Simulation summary

When a Zn atom (neighbours O at 1.93, 1.97 and 2.00 Å; H at 1.68 Å; nearest metal Zn at 2.77 Å; 1.68 Å from the defect) at an O vacancy holding one H (charge +1; as H on metal; the missing O was bonded to 1 In and 2 Zn; nearest metals Zn at 1.7 Å, Zn at 1.9 Å, In at 2.2 Å, Zn at 3.3 Å and Zn at 3.5 Å) in amorphous ternary oxide containing indium and zinc in a mole ratio of 1 to 1 is calculated with HSE06 ΔSCF on r²SCAN geometries (remark: not checked against measurements; a learned potential made the glass; without the cell's charged background, about 0.2 eV higher per unit of positive charge), the core-level Zn 2p binding-energy shift (relative to its element's mean in the defect-free film) is 1.05 eV. When a Zn atom (neighbours O at 1.93, 1.96, 2.08 and 2.14 Å; nearest metal In at 3.08 Å; 1.91 Å from the defect) at an O vacancy (charge +2; the missing O was bonded to 1 In, 1 Ga and 2 Zn; nearest metals Zn at 1.9 Å, Ga at 2.2 Å, In at 2.6 Å, Zn at 2.7 Å and Zn at 3.0 Å) in underdense amorphous InGaZnO4 of density 4.75 g/cm³ is calculated with r²SCAN ΔSCF (remark: not checked against measurements; a learned potential made the glass; includes a lasting rearrangement of the glass; without the cell's charged background, about 0.2 eV higher per unit of positive charge), the core-level Zn 2p binding-energy shift (relative to its element's mean in the defect-free film) is 0.03 eV. When a Zn atom (neighbours O at 1.91, 1.97, 2.02 and 2.16 Å; nearest metal Zn at 2.77 Å) in amorphous Ga-Zn oxide (Ga:Zn = 1:5) (defect-free, quenched sample 3) is calculated with r²SCAN ΔSCF (remark: not checked against measurements; a learned potential made the glass), the core-level Zn 2p binding-energy shift (relative to its element's mean in the defect-free film) is -0.31 eV. When a Zn atom (neighbours O at 1.92, 1.95 and 1.97 Å; H at 1.81 Å; nearest metal Zn at 3.06 Å; 1.81 Å from the defect) at interstitial H (charge -1; as H on metal; nearest metals Zn at 1.8 Å, In at 1.9 Å, Zn at 2.3 Å, Zn at 2.9 Å and In at 3.5 Å) in amorphous ternary oxide containing indium and zinc in a mole ratio of 2 to 1 is calculated with LAK ΔSCF on r²SCAN geometries (remark: not checked against measurements; a learned potential made the glass; usually not the lowest form at this charge; without the cell's charged background, about 0.2 eV higher per unit of positive charge), the core-level Zn 2p binding-energy shift (relative to its element's mean in the defect-free film) is 0.31 eV. We ran HSE06 ΔSCF on r²SCAN geometries on a Zn atom (with a share of the trapped electrons; neighbours O at 1.90, 1.96 and 2.10 Å; nearest metal In at 2.61 Å; 3.37 Å from the defect) at interstitial H (charge -1; as a hydroxyl; nearest metals Ga at 2.2 Å, Ga at 2.7 Å, Ga at 2.7 Å, Ga at 2.8 Å and In at 3.0 Å) in In-Ga-Zn oxide (amorphous, 1:4:1 metal atomic ratio) (remark: not checked against measurements; a learned potential made the glass; metals trap two of the electrons, and in HSE06 such forms are almost never as stable as charge +1; includes a lasting rearrangement of the glass; without the cell's charged background, about 0.2 eV higher per unit of positive charge) and found that its core-level Zn 2p binding-energy shift (relative to its element's mean in the defect-free film) is -0.44 eV. We ran r²SCAN ΔSCF on HSE06 geometries on a Zn atom (bonded to 4 O at 1.91 to 2.17 Å; 2.3 Å from the defect's centre; 0.2 Å into the amorphous HfO2 from the interface) at interstitial H (charge +1; 1.0 Å into the amorphous InGaZnO4 from the interface) in a stack of amorphous HfO2 on an amorphous InGaZnO4 substrate (remark: atoms' shifts narrowly missed their lab check; one small model of the interface) and found that its core-level Zn 2p binding-energy shift (relative to the same atom without the defect) is 0.36 eV. We ran r²SCAN ΔSCF on HSE06 geometries on a Zn atom (bonded to 4 O at 1.98 to 2.22 Å; 2.5 Å from the defect's centre; 1.2 Å into the amorphous Al2O3 from the interface) at N on O's site with added H (charge +5; spin moment 1 μB; 1.1 Å into the amorphous InGaZn4O7 from the interface) in a stack of amorphous Al2O3 on an amorphous InGaZn4O7 substrate (remark: atoms' shifts narrowly missed their lab check; one small model of the interface; the mean of any spin-split line; includes a wider rearrangement of the stack; atoms move off their sites) and found that its core-level Zn 2p binding-energy shift (relative to the same atom without the defect) is 2.08 eV. When a Zn atom (with a share of the trapped electrons; neighbours O at 2.02, 2.07 and 2.17 Å; nearest metal Zn at 2.40 Å; 3.74 Å from the defect) at interstitial H (charge -1; as a hydroxyl; nearest metals Ga at 2.4 Å, Ga at 2.5 Å, Zn at 2.8 Å, Ga at 2.8 Å and Zn at 3.3 Å) in amorphous Ga-Zn oxide (Ga:Zn = 1:2) is calculated with r²SCAN ΔSCF (remark: not checked against measurements; a learned potential made the glass; it may ionize in a larger cell; metals trap two of the electrons, and in HSE06 such forms are almost never as stable as charge +1; includes a lasting rearrangement of the glass; without the cell's charged background, about 0.2 eV higher per unit of positive charge), the core-level Zn 2p binding-energy shift (relative to its element's mean in the defect-free film) is -0.51 eV. We ran r²SCAN ΔSCF on a Zn atom (neighbours O at 1.88, 1.90 and 1.93 Å; nearest metal Zn at 2.84 Å; 2.27 Å from the defect) at an O vacancy (charge +2; the missing O was bonded to 1 Ga and 2 Zn; nearest metals Zn at 2.3 Å, Zn at 2.4 Å, Zn at 2.9 Å, Ga at 3.0 Å and Ga at 3.1 Å) in amorphous In-Ga-Zn oxide (In:Ga:Zn = 1:3:6) (remark: not checked against measurements; a learned potential made the glass; includes a lasting rearrangement of the glass; without the cell's charged background, about 0.2 eV higher per unit of positive charge) and found that its core-level Zn 2p binding-energy shift (relative to its element's mean in the defect-free film) is 0.67 eV. When a Zn atom (neighbours O at 1.95, 1.99, 2.04 and 2.07 Å; nearest metal Zn at 2.81 Å; 2.44 Å from the defect) at interstitial H (charge +1; as a hydroxyl; nearest metals Zn at 2.4 Å, Zn at 2.4 Å, Zn at 2.5 Å, Zn at 2.5 Å and In at 3.0 Å) in amorphous ternary oxide containing indium and zinc in a mole ratio of 1 to 3 is calculated with r²SCAN ΔSCF (remark: not checked against measurements; a learned potential made the glass; includes a lasting rearrangement of the glass; without the cell's charged background, about 0.2 eV higher per unit of positive charge), the core-level Zn 2p binding-energy shift (relative to its element's mean in the defect-free film) is 0.11 eV. We ran HSE06 ΔSCF on r²SCAN geometries on a Ge-for-Al substitution adjacent to a Zn-for-Al substitution in wurtzite AlN [No. 186] (charge 0, atom: Zn with 4 N at 2.00 to 2.06 Å, part of the defect) (remark: such values missed their lab check, which had only other elements) and found that its core-level Zn 2p binding-energy shift (relative to Zn on Al's site at charge -1) is 0.57 eV. When a Zn atom (neighbours O at 1.90, 1.97, 2.01 and 2.15 Å; nearest metal Zn at 2.70 Å; 2.72 Å from the defect) at an O vacancy (charge +2; the missing O was bonded to 4 Zn; nearest metals Zn at 1.7 Å, Zn at 2.4 Å, Zn at 2.7 Å, Zn at 2.9 Å and In at 3.1 Å) in amorphous ternary oxide containing indium and zinc in a mole ratio of 1 to 5 is calculated with r²SCAN ΔSCF (remark: not checked against measurements; a learned potential made the glass; includes a lasting rearrangement of the glass; without the cell's charged background, about 0.2 eV higher per unit of positive charge), the core-level Zn 2p binding-energy shift (relative to its element's mean in the defect-free film) is 0.69 eV. We ran r²SCAN ΔSCF on the nearest metal to an H on metal at interstitial H (charge -1) in In-Ga-Zn oxide (amorphous, 2:1:3 metal atomic ratio) (remark: not checked against measurements; a learned potential made the glass; without the cell's charged background, about 0.2 eV higher per unit of positive charge; some sites aren't minima in HSE06; some sites include a lasting rearrangement of the glass; most sites probably have a lower form) and found that its core-level Zn 2p binding-energy shift (relative to its element's mean in the defect-free film, mean over 17 sites where that is Zn) is 0.11 eV, its core-level Zn 2p binding-energy shift (relative to its element's mean in the defect-free film, lowest of 17 sites where that is Zn) is -0.52 eV and its core-level Zn 2p binding-energy shift (relative to its element's mean in the defect-free film, highest of 17 sites where that is Zn) is 0.65 eV. When a La-for-Al substitution adjacent to a Zn-for-Al substitution in sapphire (Al2O3) (charge -1, atom: Zn with 6 O at 1.91 to 2.27 Å, part of the defect) is calculated with PBEsol ΔSCF on r²SCAN geometries (remark: such values missed their lab check, which had only other elements), the core-level Zn 2p binding-energy shift (relative to Zn on Al's site at charge -1) is 0.12 eV. We ran LAK ΔSCF on r²SCAN geometries on a Zn atom (with a share of the trapped electrons; neighbours O at 1.90, 1.94 and 1.99 Å; nearest metal In at 2.54 Å; 2.31 Å from the defect) at interstitial H (charge -1; as a hydroxyl; nearest metals Zn at 2.3 Å, Zn at 2.5 Å, In at 2.6 Å, In at 2.6 Å and In at 2.8 Å) in amorphous ternary oxide containing indium and zinc in a mole ratio of 1 to 2 (remark: not checked against measurements; a learned potential made the glass; it may ionize in a larger cell; metals trap two of the electrons, and in HSE06 such forms are almost never as stable as charge +1; includes a lasting rearrangement of the glass; without the cell's charged background, about 0.2 eV higher per unit of positive charge) and found that its core-level Zn 2p binding-energy shift (relative to its element's mean in the defect-free film) is -0.57 eV. When a Zn atom (with a share of the trapped electrons; neighbours O at 1.93, 2.00 and 2.12 Å; nearest metal Ga at 2.56 Å; 1.77 Å from the defect) at an O vacancy (charge 0; the missing O was bonded to 1 Ga and 2 Zn; nearest metals Ga at 1.5 Å, Zn at 1.8 Å, Zn at 2.1 Å, Ga at 2.8 Å and Ga at 3.3 Å) in amorphous ternary oxide containing gallium and zinc in a mole ratio of 1 to 1 is calculated with r²SCAN ΔSCF (remark: not checked against measurements; a learned potential made the glass), the core-level Zn 2p binding-energy shift (relative to its element's mean in the defect-free film) is -0.10 eV. We ran r²SCAN ΔSCF on a Zn atom (with a share of the trapped electrons; neighbours O at 1.97, 2.02 and 2.22 Å; nearest metal Ga at 2.44 Å; 2.02 Å from the defect) at an O vacancy with one H 2.4 Å away (charge -1; as H on metal; the missing O was bonded to 3 Ga; the metals nearest to the vacant site are Ga at 1.4 Å, Zn at 2.0 Å, Ga at 2.3 Å, Zn at 3.0 Å and Ga at 3.2 Å) in In-Ga-Zn oxide (amorphous, 1:2:1 metal atomic ratio) (remark: not checked against measurements; a learned potential made the glass; metals trap two of the electrons, and in HSE06 such forms are almost never as stable as charge +1; without the cell's charged background, about 0.2 eV higher per unit of positive charge) and found that its core-level Zn 2p binding-energy shift (relative to its element's mean in the defect-free film) is 0.10 eV. When a vacant Se site in sphalerite ZnSe (charge +2, atom: Zn with 3 Se at 2.37 Å, 3.1 Å from the defect) is calculated with PBEsol ΔSCF on r²SCAN geometries (remark: such values missed their lab check, which had only other elements), the core-level Zn 2p binding-energy shift (relative to the perfect crystal) is 1.12 eV.